Calculated properties

1. BiSbTe3 (R-3m), R-3m order with 33% unlike pairs: PBE+D3(BJ) E<sub>rel</sub> (reference: R-3m ordering, 0% unlike pairs) 0.624 meV atom⁻¹